Computed values

When a (11-20)-oriented wurtzite CdTe surface (slab thickness = 4.6 Å) is calculated with PET-OMat-S (machine-learned potential), the surface energy per unit area is 0.14 J/m2.

We ran SevenNet-0 (machine-learned potential) on a neutral N vacancy (next to 3 Sc and 3 Y) in yttrium scandium nitride YScN2 (space group P-1) (vs. pure elements, 24 atoms/cell) and found that its E_f is 3.87 eV.

We ran PET-OMat-S (machine-learned potential) on W2MoGe2Si4 (space group C2/m) and found that its ΔH_f is -0.23 eV atom⁻¹.

When a (11-20)-oriented In2AlNP2 surface (space group P3m1) (slab thickness = 3.8 Å) is calculated with hybrid DFT (HSE06), the EA is 3.38 eV.

We ran DFT-PBEsol on a (100)-oriented intermetallic Al3Sn surface (space group I4/mmm) (slab thickness = 6.4 Å) and found that its WF is 4.27 eV.

We ran DFT-PBE on a (11-20)-oriented TaSiC2 surface (space group P3m1) (slab thickness = 9.6 Å) and found that its density of states within about 0.2 eV of the Fermi energy is 0.293 states/eV per atom.

We ran DFT (LDA) on ordered InBr0.5Cl0.5 (space group Pm) (remark: doubtful: it includes the strain energy of another functional's geometry) and found that its mixing energy relative to InBr and InCl in the Cmcm structure is 8.363 meV/atom.

We ran LAK on the lutetium tantalum niobium oxide Lu2TaNbO8 (space group P2) and found that its reciprocal of the direction-averaged inverse hole effective mass is 1.815 m₀.

When a Hf-on-Sb substitution in a sheet of GeBiSbTe4 (on 1 of 4 sublattice sites) is calculated with DFT-PBE (remark: doubtful), the M_tot per cell is 0.333 μB and the highest spin magnetic moment among all atomic sites is 0.059 μB.

When a (0001)-oriented intermetallic CoIr2 surface (space group P-3m1) (slab thickness = 6.4 Å) is calculated with MACE-MPA-0 (machine-learned potential), the surface energy per unit area is 1.86 J/m2.

We ran DFT-PBEsol on the (110) surface of cesium potassium sulfide CsKS (space group F-43m) (slab thickness = 8.2 Å) and found that its surface energy per unit area is 0.22 J/m2.

When a neutral N self-interstitial in anti-rutile Ti2N (24-atom simulation cell, Ti-rich chemical potentials) is calculated with DFT-PBE, the E_f is 2.58 eV.

We ran DFT (r2SCAN) on a neutral Al vacancy in B2 RuAl (32-atom simulation cell, Ru-rich chemical potentials) and found that its E_f is 3.22 eV.

When the (010) surface of K2PtS2 (space group Immm) (10.3 Å film) is calculated with DFT (LDA), the E_vac − E_VBM is 4.26 eV.

When the potassium gold silicide K3AuSi4 (space group Pmmn) is calculated with PET-MAD-S 1.6 (machine-learned potential), the mean atomic volume is 29.1 Å³/atom.

We ran DFT (r2SCAN) on a neutral Ga vacancy (6-fold site) in Pt2Ga3 (space group P-3m1) (30-atom cell, Pt-rich) (remark: doubtful) and found that its E_f is -0.02 eV.